Calculated properties

We ran r2SCAN meta-GGA on MnPd (#65) (remark: not the ground state; without LO-TO splitting) and found that its top zone-centre optical mode is 234 cm^-1. We ran r2SCAN meta-GGA on Cd4SnSSe4 (R3m) (remark: without LO-TO splitting) and found that its top zone-centre optical mode is 221 cm^-1.